{"formula": "orthorhombic Fr2As3", "sg": "Fmmm", "xc": "GGA-PBEsol", "remark": "doubtful: the gap is so narrow that the bands may be inverted", "hole effective mass (harmonic mean over directions) [m_0]": 0.430}
{"formula": "Ra2SrPo3", "sg": "P-3m1", "xc": "TM", "hole effective mass (harmonic mean over directions) [m_0]": 0.328}
{"formula": "trigonal Mg2CaP2O8", "sg": "P-3", "xc": "BEEF-vdW", "remark": "doubtful", "hole effective mass (harmonic mean over directions) [m_0]": 4.329}
{"formula": "tetragonal CrLiKO4", "sg": "I-4", "xc": "r²SCAN", "remark": "doubtful", "hole effective mass (harmonic mean over directions) [m_0]": 5.667}
{"formula": "triclinic InTlAs2P4Se12", "sg": "P1", "xc": "GGA-PBEsol", "hole effective mass (harmonic mean over directions) [m_0]": 0.537, "energy relative to the composition-weighted average of TlAsP2Se6 and InAsP2Se6 in their P21 forms [meV atom⁻¹]": 0.186}
{"formula": "Cs3KNa2P3H3", "sg": "R3", "xc": "mTASK", "hole effective mass (harmonic mean over directions) [m_0]": 2.308}
{"formula": "monoclinic Al5Ga2N7", "sg": "C2/m", "xc": "SCAN+rVV10", "remark": "doubtful", "hole effective mass (harmonic mean over directions) [m_0]": 0.768}
{"formula": "orthorhombic TaIn3O4", "sg": "Imm2", "xc": "vdW-DF-C09", "remark": "doubtful: it relaxed to a cell whose proportions differ from the given one's by over 8%", "hole effective mass (harmonic mean over directions) [m_0]": 0.693}
{"formula": "monoclinic ordered In0.25Al0.5Ga0.25P0.75As0.25", "sg": "Pm", "xc": "GGA-PBEsol", "hole effective mass (harmonic mean over directions) [m_0]": 0.287, "Hill-averaged shear modulus GH [GPa]": 40.33, "aggregate Young's modulus Y (VRH) [GPa]": 103.0, "energy relative to the composition-weighted average of InGa3P3As and InAl3P3As in their Pm forms [meV atom⁻¹]": -1.622, "VRH Poisson's ratio": 0.277, "theoretical Vickers hardness (Hv, empirical model) [GPa]": 6.090}
{"formula": "monoclinic ordered Ga0.5Al0.25In0.25Te0.125Se0.375S0.5", "sg": "Cm", "xc": "rev-vdW-DF2", "hole effective mass (harmonic mean over directions) [m_0]": 0.329, "energy relative to the composition-weighted average of Ga2AlInSe2S2 and Ga2AlInTe2S2 in their P3m1 forms [meV atom⁻¹]": 2.642}
{"formula": "TaNbVO6", "sg": "Cm", "xc": "AK13", "remark": "doubtful", "hole effective mass (harmonic mean over directions) [m_0]": 5.621}
{"formula": "monoclinic YCaO2Cl", "sg": "C2/m", "xc": "r²SCAN", "remark": "doubtful", "hole effective mass (harmonic mean over directions) [m_0]": 1.818}